Calculated properties

SevenNet-0 (machine-learned potential) predicts that Cs₂RhBr₅ in P4/mmm has an isotropic shear modulus μ (Hill approximation) of 4.02 GPa, a Hill-averaged Young's modulus of 10.54 GPa, an elastic stiffness coefficient c11 of 13.26 GPa, an elastic stiffness coefficient c12 of 3.35 GPa, an elastic stiffness coefficient c13 of 6.83 GPa and an elastic stiffness coefficient c33 of 32.94 GPa.

DFT-r2SCAN gives ordered Sn₀.₂₅Ge₀.₇₅Se in Pmmm an optical reflectivity at a wavelength of 589 nm of 67.42 %, a refractive index n (λ = 589 nm) of 5.385, an extinction coefficient κ (λ = 589 nm) of 5.035, a refractive index n (λ = 193 nm) of 0.841 and an extinction coefficient κ (λ = 193 nm) of 1.369.